Crystal, System, Functional, Remark, Result
TiN(100) (clean surface), "reaction Mo(cht)(CO)3 → Mo(cht)(CO)2* + CO* (and then CO leaves to the gas; Mo(cht)(CO)3 = tricarbonyl(cycloheptatriene)molybdenum) at a full inhibitor layer of acetylacetone (enol) (bound by Hacac → C5H7O2* + ½ H2; 3.4 per nm²), less one molecule per cell,, 1.78 nm² cell, gas at 10 Pa", transition-state theory on optB88-vdW//r2SCAN+rVV10, not checked against measurements; a spectator ligand has slipped on or left its metal; with estimated vibrations, "log10 of the net rate per site in s⁻¹, ignoring competing reactions (150 °C) -10.2; log10 of the net rate per site in s⁻¹, ignoring competing reactions (250 °C) -8.4; log10 of the net rate per site in s⁻¹, ignoring competing reactions (350 °C) -7.4"
amorphous HfO2 with 6.7 F per nm², "reaction MoOCl4 → MoOCl3* + Cl* (with one of the surface's O pulled off it and onto the Mo in the product's settled form), 1.19 nm² cell, gas at 10 Pa", transition-state theory on HSE06-D3(BJ)//r2SCAN+rVV10, r2SCAN+rVV10 missed its lab check on sticking probabilities; a lower path may exist; an unconfirmed saddle; one patch of a glass that a learned potential made; the slab has a lower form; with estimated vibrations, "Arrhenius activation energy of the reaction from the adsorbed state (250 °C) 0.99 eV; log10 of the rate constant of the reaction from the adsorbed state in s⁻¹ (250 °C) 3.3; log10 of the reverse rate constant in s⁻¹ (250 °C) -2.1; log10 of the forward rate per site in s⁻¹, ignoring the reverse reaction (250 °C) 3.2"
α-cristobalite SiO2(101) with 4.9 Si-H per nm², "reaction Ru(PhEt)(Et-chd) → RuC16H22(H)* (in which its Ru-C bond parts, with what it took from the surface in brackets; Ru(PhEt)(Et-chd) = (1-ethyl-1,4-cyclohexadiene)(ethylbenzene)ruthenium), 1.63 nm² cell, gas at 10 Pa", transition-state theory on rev-vdW-DF2//r2SCAN+rVV10, this method missed its lab check on sticking probabilities; a lower path may exist; with estimated vibrations, log10 of the rate constant of the reaction from the adsorbed state in s⁻¹ (250 °C) -2.0
amorphous Al₂O₃ with 7.2 OH/nm², "reaction O-H* + MoCl5 → O-MoCl4* + HCl at a full inhibitor layer of (dimethylamino)dimethyl(3,3,3-trifluoropropyl)silane (bound by SiMe2(C2H4CF3)(NMe2) + H* → SiC5H10F3* + C2H7N; 1.8 per nm²), 1.11 nm² cell", r2SCAN+rVV10, not checked against measurements; an unconfirmed saddle; one patch of a glass that a learned potential made; the slab has a lower form, "transition-state energy (relative to the separated reactants) 0.32 eV; activation barrier (from the adsorbed state) 1.18 eV; shift of the transition-state energy by the inhibitor (inhibited less uninhibited surface, each at its best site) 1.64 eV"
bare Cu(111), "reaction Ru(tmm)(CO)3 → Ru(CO)3* + tmm* (Ru(tmm)(CO)3 = tricarbonyl(trimethylenemethane)ruthenium) at a full inhibitor layer of p-toluidine (bound by toluidine → C7H8N* + ½ H2; 4.0 per nm²), less one molecule per cell,, 1.48 nm² cell, gas at 10 Pa", transition-state theory on r2SCAN+rVV10, "not checked against measurements; from a constrained structure, not a true saddle; the inhibitors move aside, over an unknown barrier; the product can fall back, so it assumes a further step that takes 1 s; the top may be a constrained point on the way into the layer; with estimated vibrations", "log10 of the net rate per site in s⁻¹, ignoring competing reactions (150 °C) -8.8; log10 of the net rate per site in s⁻¹, ignoring competing reactions (250 °C) -9.6; log10 of the net rate per site in s⁻¹, ignoring competing reactions (350 °C) -10.2"
bare W(110), "MoCl5 adsorbed on a full inhibitor layer of FC6H4NH2 (bound by FC6H4NH2 → C6H5NF* + ½ H2; 2.7 per nm²), less one molecule per cell,, 1.48 nm² cell", optB88-vdW//r2SCAN+rVV10, not checked against measurements, molecular adsorption energy (negative if bound) -4.40 eV
bare Ru(0001) surface, "reaction C8H18O3P* → C8H17* + HO3P* at a full inhibitor layer of octylphosphonic acid (bound by OctPO3H2 → PC8H18O3* + ½ H2; 5.7 per nm²), 1.57 nm² cell", r2SCAN+rVV10, -, Bader charge of the reacting Ru atom at the transition state 0.11 e; Bader charge of the reacting C atom at the transition state -0.14 e; Bader charge of the reacting P atom at the transition state 2.98 e